Calculated properties

With PBEsol, we obtain for tetragonal rutile VO2 a magnetization M of 0.33 μ_B/atom. Calculations on Ir5 Si3 (space group #55) with r2SCAN yield a magnetization M of 0.00 μ_B/atom. With r2SCAN+rVV10, we obtain for rock-salt LaTe a magnetization M of 0.00 μ_B/atom. Calculations on NiRh3Al5O (space group P-4m2) with r2SCAN yield a magnetization M of 0.00 μ_B/atom. Calculations on Ir3CuGa6 (space group P3m1) with r2SCAN yield a magnetization M of 0.00 μ_B/atom. With r2SCAN, we obtain for As1 Be2 Ge2 P3 (space group #7) a magnetization M of 0.00 μ_B/atom. With r2SCAN, we obtain for B7 Mo1 Si1 Ti3 (space group #63) a magnetization M of 0.00 μ_B/atom. Calculations on Ba3 Sn1 Te5 (space group #140) with r2SCAN+rVV10 yield a magnetization M of 0.00 μ_B/atom. Calculations on LiCaMgPd13Si2 (space group P4mm) with r2SCAN (remark: the magnetic order is undecided) yield a magnetization M of 0.00 μ_B/atom. Calculations on L12 ErPt3 with r2SCAN (remark: 4f moments left out) yield a magnetization M of 0.00 μ_B/atom. Calculations on Ge4 In1 S4 Se6 Tl1 (space group #82) with r2SCAN+rVV10 yield a magnetization M of 0.00 μ_B/atom. With r2SCAN, we obtain for Ga2 Mo6 N9 (space group #189) a magnetization M of 0.00 μ_B/atom. With r2SCAN, we obtain for Al1 Fe14 Si1 (space group #123) a magnetization M of 2.22 μ_B/atom. With LDA, we obtain for ScTe2 (space group P-3m1) a magnetization M of 0.00 μ_B/atom. Calculations on Bi3 C8 Cs1 (space group #11) with r2SCAN+rVV10 yield a magnetization M of 0.00 μ_B/atom. With r2SCAN, we obtain for Ca5 In2 Te6 (space group #166) a magnetization M of 0.00 μ_B/atom. With r2SCAN+rVV10, we obtain for GaAlSe3 (space group Cmc21) a magnetization M of 0.00 μ_B/atom. Calculations on Co1 Pt4 (space group #139) with r2SCAN yield a magnetization M of 0.67 μ_B/atom. Calculations on Sc2HfTaOs4 (space group R-3m) with r2SCAN yield a magnetization M of 0.00 μ_B/atom. With r2SCAN, we obtain for AgTcO3 (space group R-3c) a magnetization M of 0.00 μ_B/atom. Calculations on B2 In1 O6 Tl1 (space group #155) with r2SCAN yield a magnetization M of 0.00 μ_B/atom. With r2SCAN, we obtain for Cs1 N36 Nb5 Si18 W4 (space group #38) (remark: the magnetic order is undecided) a magnetization M of 0.02 μ_B/atom. Calculations on Mo2 N12 Sc3 Zr7 (space group #12) with r2SCAN yield a magnetization M of 0.00 μ_B/atom. Calculations on Ca2 N2 Ru1 (space group #139) with r2SCAN yield a magnetization M of 0.00 μ_B/atom.